Calculated properties

H2O* → OH* + H* on Ru(0001) precovered with 1.3 hfac nm⁻² (1.59 nm² cell, hfac: hexafluoroacetylacetonate) was studied in r²SCAN+rVV10//rev-vdW-DF2 (remark: the same calculation in rev-vdW-DF2 missed its lab check on clean surfaces' barriers; the barrier may be too high, as the path starts above the reactants' lowest state; any barrier to entering the layer is left out), where its apparent activation energy relative to the gas-phase reactant equals 0.10 eV. Within r²SCAN+rVV10//rev-vdW-DF2, the reaction SiH3CH3* → CH3* + SiH3* on Si-terminated TaSi2(10-12) precovered with 7.9 CH3O per nm² (periodic surface cell of 1.53 square nanometres) (remark: the same calculation in rev-vdW-DF2 missed its lab check on clean surfaces' barriers; the layer has a lower arrangement that the search missed; the barrier may be too high, as the path starts above the reactants' lowest state; the surface itself rearranges; counts from the reactant's rearranged layer; the top may be too high, as its layer is in a higher form than the reactant's; the search may have missed a lower arrangement of the layer; may include a further rebuilding of the surface) is found to have an apparent activation energy relative to the gas-phase reactant of 3.34 eV.